- CoAgGe2 (space group Pmn21), at 4.5 GPa: PW91 density of states within about 0.2 eV of the Fermi energy 0.383 states/eV per atom
- FeCo3 intermetallic (space group Pmm2), (001) biaxial strain, ε = +0.5%: TPSS density of states within about 0.2 eV of the Fermi energy 1.070 states/eV per atom, mean Fermi speed 2.327 10⁵ m/s, spin polarization around the Fermi energy -67.67 %, largest local spin magnetic moment μ_spin 2.443 μ_B
- BaPd2Sb2 (barium palladium antimonide) (space group P4/mmm), lattice parameters set to BaPd2As2 values: vdW-DF-C09 density of states within about 0.2 eV of the Fermi energy 0.271 states/eV per atom
- WMoTe2S2, two-dimensional crystal: optB88-vdW density of states within about 0.2 eV of the Fermi energy 0.334 states/eV per atom